[DFT (PBEsol)] (11-20) ordered CdS0.5Se0.5 surface (P3m1, no. 156), 4.2 Å thick layer: electron affinity = 3.76 eV
[DFT-LDA] (0001) corundum-type O3Ti2 surface (R-3c, no. 167), 7.0 Å thick layer (remark: doubtful: it includes the strain energy of another functional's geometry): surface energy = 1.99 J/m2
[PBE+D3(BJ)] BiScSe2Te (R3m, no. 160), 2D form, 3 monolayers: mean distance to the nearest neighbour = 2.832 Å, height between the outermost atoms = 26.27 Å, mean spacing of the layers = 9.702 Å
[DFT (PBEsol)] rock-salt GaN (Fm-3m, no. 225), neutral O interstitial defect, Ga-rich case, periodic cell with 32 atoms (remark: doubtful: it includes the strain energy of another functional's geometry): defect formation energy = 0.69 eV
[MACE-MPA-0+D3(BJ) (machine-learned potential)] (110) B3 OZn surface, 6.5 Å thick layer: surface energy = 1.24 J/m2
[LAK] Mo6PtAl (Pm-3), neutral Mo vacancy, 32-atom cell, from the pure elements (remark: doubtful: it includes the strain energy of another functional's geometry): defect formation energy = 2.56 eV
[DFT (PBEsol)] (110) AuCoMn2 surface (P4/mmm, no. 123), 4.2 Å thick layer (remark: not the ground state): work function = 4.65 eV
[PET-OMat-S (machine-learned potential)] Cu2Ag4GaSn (Amm2) (remark: doubtful: the cell and its end members may not have kept one structure): energy of mixing from Cu6GaSn and Ag6GaSn in the P-6m2 structure = 55.60 meV/atom
[DFT (r2SCAN)] Cs2NbO6Sb (Fm-3m, no. 225): density = 6.857 g/cm³, mean distance to the nearest neighbour = 2.222 Å, lattice constant a = 8.235 Å, mean distance from Sb to its 6 nearest neighbours = 2.070 Å, mean distance from Nb to its 6 nearest neighbours = 2.047 Å
[DFT (PBE)] Zr3Si2 (P4/mbm), (100) surface, 3.6 Å film: calculated band gap = 0.00 eV
[GFN1-xTB (tight binding)] NbS5Se3W3 (Cm, no. 8), neutral Se antisite on the S site (site 2 of 5), 24-atom supercell: density of states within about 0.4 eV of the Fermi level = 0.297 states/eV per atom
[DFT (PBEsol)] Al6SSe3Te2, Sb substitutional on Se (site 2 of 2) in a sheet, substitution level 1/9 (remark: doubtful): electron affinity = 4.98 eV
[DFT (r2SCAN)] Ti3SiO8 (Immm): density = 4.249 g/cm³, mean distance to the nearest neighbour = 1.854 Å, lattice constant a = 5.805 Å, lattice constant b = 6.336 Å, lattice constant c = 6.369 Å, mean distance from Ti to its 6 nearest neighbours = 1.956 Å
[PET-OMat-S (machine-learned potential)] Ge3PbSi2Sn6 (C2, no. 5): energy of formation = 0.12 eV/atom
[DFT (PBEsol)] CN5Zr6 (P-3m1, no. 164), S substitutional on N (site 2 of 3), 5% S doping: density of states within about 0.4 eV of the Fermi level = 0.307 states/eV per atom
[revTPSS] CN3NbTaW2 (P4mm, no. 99) (remark: doubtful: it includes the strain energy of another functional's geometry): energy of mixing from TaNb3CN3 and TaW3CN3 in the P4mm structure = -4.952 meV/atom